First-principles data

diniobium carbide, slab cut parallel to the (10-10) plane, t ≈ 11 Å, outermost Nb atoms replaced with W by PBE -> average nearest-neighbor distance ⟨d_NN⟩ 2.149 Å, distance between the outermost atomic planes 9.154 Å, nearest-neighbour distance from a substitution site to the rest of the slab 2.048 Å
CoRh [No. 166], (10-10) surface plane, film thickness 5.3 Å by LDA -> DOS near E_F (about ±0.2 eV) 1.800 states/eV per atom, spin polarisation near the Fermi level -19.26 %, maximum spin magnetic moment on a single atom 1.774 Bohr magnetons